DFT results

Compound, System, Functional, Remark, Result
trimethyl(pyrrolidino)silane adsorbed on α-cristobalite SiO2(101) with 4.9 single silanols per nm², "adsorbed without dissociation, 0.61/nm²", ωB97M-V//r2SCAN+rVV10, the same calculation in r2SCAN+rVV10 missed its lab check, binding energy to the surface (negative if bound) -1.03 eV
HfCl4 on chlorinated m-HfO2(-111) with 2.3 on-top and 6.9 bridge-bonded Cl per nm², "adsorbed without dissociation, 0.76/nm²", RPBE-D3//r2SCAN+rVV10, not checked against measurements, binding energy to the surface (negative if bound) -0.42 eV
"O2 on bare, buckled-dimer Si0.5Ge0.5(100) with p(2×2) periodicity", "adsorbed without dissociation, 0.82/nm²", ωB97M-V//r2SCAN+rVV10, "the same calculation in r2SCAN+rVV10 missed its lab check; one random arrangement of the alloy; at best metastable, as a reacted form is lower in r2SCAN+rVV10", binding energy to the surface (negative if bound) -2.61 eV
AlMeCl2 adsorbed on bare α-Al2O3(0001), "adsorbed without dissociation, 0.73/nm²", RPBE-D3//r2SCAN+rVV10, "not checked against measurements; counts from the monomer, though the vapour can be largely dimers", binding energy to the surface (negative if bound) -4.43 eV
"EtOH adsorbed on Ir(111), with a quarter layer of O in fcc hollows (2×2)", "coverage 0.98 per nm², intact", vdW-DF2, not checked against measurements, binding energy to the surface (negative if bound) -0.71 eV
CH3 on Ru(0001)-(1×1)-H with H in fcc hollow sites, "adsorbed without dissociation, 0.99/nm²", r2SCAN+rVV10, "not checked against measurements; at best metastable, as a reacted form is lower in r2SCAN+rVV10", binding energy to the surface (negative if bound) -1.06 eV
WF6* on W(110), -, rev-vdW-DF2, "this method missed its lab check; an adsorbed state has a lower form, perhaps behind a barrier; some starts fell apart, so it may be short-lived", "ΔE_ads (negative for stable adsorption) -1.14 eV; formation energy relative to W(s), HF(g) and H2(g) -3.90 eV"
HfBr4 on β-Si3N4(0001) with surface coverages of 6.0 NH2/nm² and 6.0 NH/nm², "adsorbed without dissociation, 0.67/nm²", RPBE-D3//r2SCAN+rVV10, not checked against measurements, binding energy to the surface (negative if bound) -1.21 eV
Si2Cl6 adsorbed on a free monolayer of MoS2, "coverage 0.72 per nm², intact", RPBE-D3//r2SCAN+rVV10, not checked against measurements, binding energy to the surface (negative if bound) -0.53 eV
HfCl4 on an AlN(10-10) slab terminated by one NH2 per top Al atom and one H per top N atom, "adsorbed without dissociation, 1.08/nm²", r2SCAN+rVV10, not checked against measurements, binding energy to the surface (negative if bound) -2.24 eV
"ZrCp(NMe2)3 adsorbed on Si(111), with one H on each top Si atom", "adsorbed without dissociation, 0.87/nm²", RPBE-D3//r2SCAN+rVV10, not checked against measurements, binding energy to the surface (negative if bound) -0.60 eV
MoO2Br2 on Mo(110) with 10.7 preadsorbed O atoms per nm², in-plane cell area 1.12 nm², rev-vdW-DF2, "this method missed its lab check on clean surfaces; the layer rearranges into a higher form than its reference, and a lower one may exist; it may split as it lands; the layer has a lower arrangement that the search missed", ΔE_ads (negative for stable adsorption) -2.95 eV; shift in adsorption energy vs. the clean surface (positive if weaker) 2.49 eV
"SiMe3(NHSiMe3) adsorbed on amorphous Si2N2O with 1.7 NH2, 3.4 OH and 3.4 NH per nm²", "adsorbed without dissociation, 0.85/nm²", r2SCAN+rVV10, "not checked against measurements; one small patch, and a learned potential made the glass; the surface is metastable, as it has a lower form", binding energy to the surface (negative if bound) -0.87 eV
cyclo[C(CH2CH3)CH2CH2CH2CH] adsorbed on Ni/Si-terminated NiSi(010) (axes b < a < c), -, rev-vdW-DF2, this method missed its lab check, ΔE_ads (negative for stable adsorption) -1.92 eV; ΔE_form (ref. CH4(g) and H2(g)) 3.96 eV
OH over chlorinated rutile TiO2(110) bearing Cl at 2.6 nm⁻² in terminal and 2.6 nm⁻² in bridging sites, "adsorbed without dissociation, 0.87/nm²", ωB97M-V//r2SCAN+rVV10, not checked against measurements; depends on the slab's thickness; a bond of the surface opens, binding energy to the surface (negative if bound) -2.18 eV
"adsorbed SiH4 on the O-terminated TiN(111) surface, where O fully occupies the next N layer and every third O carries one H", "adsorbed without dissociation, 1.08/nm²", vdW-DF2, not checked against measurements; an idealized termination, binding energy to the surface (negative if bound) -0.32 eV
cyclo[CH(CH3)CH2CH2CH2CH2] adsorbed on Rh(111), -, r2SCAN+rVV10//rev-vdW-DF2, the same calculation in rev-vdW-DF2 missed its lab check; the slab's lower magnetic state isn't used, ΔE_ads (negative for stable adsorption) -0.98 eV; ΔE_form (ref. CH4(g) and H2(g)) 3.57 eV
NCCHO* on Cu(111), -, rev-vdW-DF2, this method missed its lab check, "ΔE_ads (negative for stable adsorption) -0.72 eV; formation energy with NH3(g), CH4(g), H2O(g) and H2(g) as reference species 5.11 eV"
"TiCl3(ads) on TiSi2(111) (C54 phase, Si termination) with a precoverage of 13.2 Si/nm²", in-plane cell area 1.36 nm², RPBE//rev-vdW-DF2, the same calculation in rev-vdW-DF2 missed its lab check on clean surfaces; the search may have missed a lower arrangement of the layer, ΔE_ads (negative for stable adsorption) -1.14 eV; shift in adsorption energy vs. the clean surface (positive if weaker) -0.25 eV
SiFI3 adsorbed on Si-terminated hexagonal MoSi2(10-11), -, r2SCAN+rVV10//rev-vdW-DF2, the same calculation in rev-vdW-DF2 missed its lab check, "ΔE_ads (negative for stable adsorption) -0.70 eV; formation energy with HF(g), SiH4(g), HI(g) and H2(g) as reference species -4.02 eV"
AlH2F* on Al-terminated RuAl(100), -, rev-vdW-DF2, this method missed its lab check, "ΔE_ads (negative for stable adsorption) -2.37 eV; formation energy relative to Al(s), HF(g) and H2(g) -2.81 eV"
MoF6 on substrate-free graphene, "adsorbed without dissociation, 0.77/nm²", r2SCAN+rVV10, not checked against measurements, binding energy to the surface (negative if bound) -0.61 eV